Calculated properties

According to r²SCAN+rVV10 shifted to the HSE06 gap, trigonal Rb3P2Cl9 in P-3m1 has a calculated onset above band gap of 0.10 eV, an onset of direct absorption at 10 per μm of 2.94 eV, a direct absorption at 589 nm of 0.00 per μm and an efficiency of an ideal solar cell 0.5 μm thick by direct absorption of 9.4 %. According to r²SCAN+rVV10, monoclinic La6Sb2As3Te in C2/m has an energy of formation of -1.76 eV per atom. According to DFT (r2SCAN), orthorhombic CaPdGa4 in Pmma has a unscreened plasma energy of free electrons of 4.55 eV, a least unscreened plasma energy over polarisations of 4.39 eV, a lowest plasmon of 13.86 eV, a plasmonic quality −ε1/ε2 at 633 nm of 0.29, a sunlight absorbed by an opaque piece of 34 % and a daylight through a 10 nm film of 13 %. According to DFT (r2SCAN), orthorhombic LaNiNb2N4 in Cmcm has an electrons per atom (filled shells, La 5d) of 1.5, a band centre from the Fermi level (filled shells, La 5d) of -4.46 eV, an electrons per atom (filled shells, La 4f) of 0.3, a band centre from the Fermi level (filled shells, La 4f) of -2.82 eV, an electrons per atom (filled shells, Ni 3d) of 8.6 and a band centre from the Fermi level (filled shells, Ni 3d) of -2.54 eV. According to DFT (r2SCAN), Mg2Pd3P2 in C2/m has an elastic constant (C46) of 0.1 GPa. According to r²SCAN+U+rVV10, triclinic C2H14Mn2N2O10P2 in P1 has an elastic constant (C11) of 88.1 GPa, an elastic constant (C12) of 42.8 GPa, an elastic constant (C13) of 41.0 GPa, an elastic constant (C22) of 101 GPa, an elastic constant (C23) of 42.9 GPa and an elastic constant (C33) of 86.2 GPa. According to DFT (r2SCAN), Pd5Se in Cmmm has a resistivity times mean free path along worst axis of 12.2 ×10⁻¹⁶ Ω m². According to hybrid DFT (HSE06), Mg30CoFeO32 in P4/mmm has a calculated band gap of 3.15 eV. At the DFT (r2SCAN) level, tetragonal La4Cu3O4S4 in I-42m shows a permittivity at 633 nm (ε1) of 5.0 and a permittivity at 633 nm (ε2) of 1.3. According to r²SCAN+U, CuFeV2O7 in C2 has a net moment of 0.00 μB per atom. According to DFT (r2SCAN), YMgIr4 in F-43m has a colour CIELAB (L*) of 87, a colour CIELAB (a*) of 2, a colour CIELAB (b*) of -7 and a colour CIELAB (C*) of 7. At the DFT (r2SCAN) level, monoclinic K2TcO4 in C2/m shows an electron density of states mass of 15 m_e, an effective density of conduction states at 300 K of 1.4e+21 per cm³, a distance to the next conduction band of its spin of 0.00 eV, a hole mass of 31 m_e, a hole density of states mass of 17 m_e and an effective density of valence states at 300 K of 1.7e+21 per cm³.